## LaCuAl3 in C2/m
DFT (r2SCAN) results
B$_{0}$: 80 GPa

## SnH$_{6}$C$_{2}$P$_{2}$O$_{6}$ in P31c, No. 159
r2SCAN+rVV10 results
B$_{0}$: 14 GPa

## Ti8Ga5N4 in P-6m2
DFT (PBEsol) results
B$_{0}$: 161 GPa

## SrPb$_{2}$NdGaTi$_{3}$O$_{12}$ in P1, No. 1
DFT (r2SCAN) results
B$_{0}$: 150 GPa

## ErMo$_{15}$C$_{8}$ in P1, No. 1
DFT (PBEsol) results
B$_{0}$: 292 GPa

## Cs$_{6}$K$_{2}$Au$_{5}$Br$_{3}$ in P4/mmm, No. 123
r2SCAN+rVV10 results
B$_{0}$: 19 GPa

## AgWO$_{4}$ in P$\bar{1}$, No. 2
r2SCAN+U results
B$_{0}$: 98 GPa

## Dy$_{6}$Ni$_{16}$Ge$_{7}$ in Fm$\bar{3}$m, No. 225
DFT (r2SCAN) results
B$_{0}$: 144 GPa

## Nb$_{2}$Si in P6$_{2}$22, No. 180
DFT (PBEsol) results
B$_{0}$: 205 GPa

## Ta$_{2}$TeSe$_{2}$ in P2$_{1}$/m, No. 11
DFT (r2SCAN) results
B$_{0}$: 73 GPa

## Pr10Ge6O27 in P1
DFT (r2SCAN) results
B$_{0}$: 121 GPa

## RbTl$_{3}$Cl$_{2}$F$_{2}$ in R$\bar{3}$m, No. 166
r2SCAN+rVV10 results
B$_{0}$: 30 GPa

## MgTaCoOs in F-43m
DFT (r2SCAN) results
B$_{0}$: 192 GPa

## nickel orthotellurate in Ia$\bar{3}$, No. 206
DFT (r2SCAN) results
B$_{0}$: 167 GPa

## LiMgSn$_{2}$Ta$_{3}$WO$_{16}$ in Cmm2, No. 35
DFT (r2SCAN) results
B$_{0}$: 157 GPa

## GeSi$_{4}$As in R$\bar{3}$m, No. 166
r2SCAN+D4 results
B$_{0}$: 88 GPa